{"compound": "amorphous SiO2 with 4.1 OH per nm²", "system": "reaction OH* + PhCOOH → C7H5O2* + H2O (PhCOOH = benzoic acid), 1.45 nm² cell", "method": "r²SCAN+rVV10", "remark": "one patch of a glass that a learned potential made; the slab has a lower form", "length of the new Si-O bond in the product [Å]": 1.63}